Simulation summary

PBEsol run on AlFe4ScN2 (P-6m2) (remark: not the ground state) finished: ΔH_f = -0.1 eV per atom
PBE run on wurtzite SiGe (P63mc) finished: ΔH_f = 0.0 eV per atom
MS2 run on CsLaAl2As2 (Pm) (remark: doubtful: it includes the strain energy of another functional's geometry) finished: ΔH_f = -0.5 eV per atom
MACE-MPA-0 (machine-learned potential) run on SnAuNd (P6_3mc) finished: ΔH_f = -0.8 eV per atom